Computed values

Compound & Space group & Theory & Net magnetic moment [μB/atom] \\
\hline
Fe2HF7 & I41md & r2SCAN+U & 0.00 \\
Ga$_2$Pt$_5$ & P4/mmm & DFT (PBE) & 0.00 \\
VTiO$_2$ & R$\bar{3}$m & DFT (r2SCAN) & 0.25 \\
Li$_4$CsCl$_5$ & P$\bar{4}$m2 & r2SCAN+rVV10 & 0.00 \\